Computed values

Within DFT-HSE06, O_i point defect near the SiO₂-on-Si₃N₄ interface (depth of 1.9 Å in amorphous SiO₂ from interface 1, 2 Si neighbor(s) in charge state +2, 2 Si neighbor(s) in charge state -2) (remark: one site in one model; a metastable level; includes a wider rearrangement of the stack; this method missed its lab check) is found to have a Fermi level above the amorphous Si₃N₄ VBM at which charge states -1 and -2 have equal formation energy of 1.17 eV, an EC − Et (-1/-2, a-Si₃N₄) of 3.28 eV, a Fermi level above the amorphous SiO₂ VBM at which charge states -1 and -2 have equal formation energy of 3.58 eV and an EC − Et (-1/-2, a-SiO₂) of 3.90 eV.